HSE gives TiMoN (space group No. 129) an elastic constant C33 of 516.7 GPa, an elastic constant C44 of 125.0 GPa, a Poisson's ratio (Hill) of 0.269, a polycrystalline P-wave velocity of 7.955 km s⁻¹, a vt (polycrystal) of 4.475 km s⁻¹ and a θD from elastic constants of 655.2 K.

LDA gives NaYSSe (space group R3m) a CBM effective mass of 0.48 m0.

LDA predicts that TiMoSSe3 (space group P3m1) has a lowest optical phonon frequency at Γ (imaginary shown as negative) of 26.07 cm^-1.

GGA-PBEsol predicts that Zr₄PdAg (space group No. 65) has a mean atomic volume of 20.0 Å³ per atom.

MACE-MPA-0 (machine-learned potential) predicts that TiCr₅Ga₂ (space group No. 115) has a mean atomic volume of 12.8 Å³ per atom.

GGA-PBEsol predicts that Zr₂As (space group No. 189) has a formation energy from the elements of -0.97 eV atom⁻¹.

r²SCAN predicts that Zn₂Si₂Bi₃Sb (space group No. 5) has a mean atomic volume of 29.8 Å³ per atom.

HSE gives CaWO₄ (space group No. 88) a lowest optical phonon frequency at Γ (imaginary shown as negative) of 84.82 cm^-1.

PET-OMat-S (machine-learned potential) gives LiRh2Ga (space group Fm-3m) (on the lattice of LiRh2Al) (remark: without LO-TO splitting) a highest phonon wavenumber at q = 0 (without LO–TO splitting) of 435 cm^-1.

r²SCAN-L gives HfTi₂V₆Mn₃ (space group No. 71) a mean density of states in a window of roughly ±0.4 eV centred on EF of 1.040 states/eV per atom.

TM gives ZnO (space group No. 216) (+1.5% [001] uniaxial strain) a strain energy of 0.342 meV/atom and an applied uniaxial stress (σ > 0 for tension) of 0.652 GPa.

r²SCAN+rVV10 gives ordered PbS₀.₅Se₀.₅ (space group No. 141) (under 1 GPa) a mean atomic volume of 27.2 Å³ per atom.

r²SCAN predicts that NiAu₃ (space group No. 139) has a phonon-limited basal-plane resistivity at room temperature of 3.667 μΩ-cm, a c-axis resistivity due to electron-phonon scattering at room temperature of 2.972 μΩ-cm, an EPC constant λ of 0.125 and an electronic mean free path ℓ at room temperature of 29.46 nm.

HSE gives Li₂GeMoN₄ (space group No. 82) (+1% (001) biaxial strain) a cell parameter a of 4.734 Å, a lattice constant c of 8.509 Å, a mass density of 4.154 g cm⁻³, a mean nearest-neighbour (NN) spacing of 1.917 Å, a smallest first-neighbour distance of germanium of 1.849 Å and a maximum first-shell Ge–neighbour separation r_max of 1.849 Å.

GGA-PBEsol predicts that HfTa₃Pt₈ (space group No. 71) has a formation energy from the elements of -0.83 eV atom⁻¹.

r²SCAN+rVV10 predicts that BaFe₂Si₂N (space group No. 139) has a magnetic moment per atom of 0.57 μB/atom.

LAK predicts that La₂GaFeO₆ (space group No. 148) (remark: not the ground state) has a magnetic moment per atom of 0.50 μB/atom.

r²SCAN predicts that rhombohedral LaGaO₃ (+2.4% (0001) biaxial strain) (remark: without LO-TO splitting) has a highest phonon wavenumber at q = 0 (without LO–TO splitting) of 670 cm^-1.

LDA predicts that ordered Ga₀.₅Al₀.₅P₀.₅Sb₀.₅ (space group No. 115) has a mh* (harmonic average over directions) of 0.142 m0.

rigid-ion Morse (force field) predicts that CoSnO₃ (space group No. 148) has a lowest optical phonon frequency at Γ (imaginary shown as negative) of 134.3 cm^-1.

LDA predicts that CoPtNiAl₃ (space group No. 99) has a mean atomic volume of 12.1 Å³ per atom.

r²SCAN gives NiC2N2SeS (space group Cm) (-1.5% uniaxial strain along [010]) a magnetic moment per atom of 0.29 μB/atom.

r²SCAN predicts that NiSiO3 (space group R3c) has a formation energy from the elements of -2.07 eV atom⁻¹.

HSE gives BaGa₂Sb (space group No. 99) a calculated band-gap energy of 0.00 eV.

GGA-PBEsol predicts that Ag₂CuAl (space group No. 99) has a lowest optical phonon frequency at Γ (imaginary shown as negative) of 104.0 cm^-1, a phonon-limited basal-plane resistivity at room temperature of 5.419 μΩ-cm, a c-axis resistivity due to electron-phonon scattering at room temperature of 6.330 μΩ-cm, an EPC constant λ of 0.272 and an electronic mean free path ℓ at room temperature of 17.90 nm.

vdW-DF-C09 gives Cd₂Si (space group No. 225) (remark: without LO-TO splitting) a highest phonon wavenumber at q = 0 (without LO–TO splitting) of 213 cm^-1.

r²SCAN gives MoNb2N3 (space group Cm) a bulk resistivity at room temperature of 34.1 μΩ-cm.

GGA-PBEsol predicts that LiRbHgTe (space group No. 216) has a 193 nm refractive index of 1.382, an extinction coefficient k at 193 nm of 1.800, a direction-averaged n(0) of 2.949 and an optical birefringence (extraordinary minus ordinary) of 0.000.

WC predicts that AgNi2Au2Sn (space group Imm2) has a mean density of states in a window of roughly ±0.4 eV centred on EF of 0.783 states/eV per atom.

PET-MAD-S 1.6 (machine-learned potential) gives ZrIrP (space group No. 189) a mean atomic volume of 15.5 Å³ per atom.

GGA-PBEsol gives YPdZnSi₂ (space group No. 119) a lowest optical phonon frequency at Γ (imaginary shown as negative) of 114.6 cm^-1, a phonon-limited basal-plane resistivity at room temperature of 11.37 μΩ-cm, a c-axis resistivity due to electron-phonon scattering at room temperature of 13.35 μΩ-cm, an EPC constant λ of 0.189 and an electronic mean free path ℓ at room temperature of 17.66 nm.

GGA-PBEsol gives ordered Zr₀.₅Hf₀.₅GeSb (space group No. 99) a bulk resistivity at room temperature of 19.4 μΩ-cm.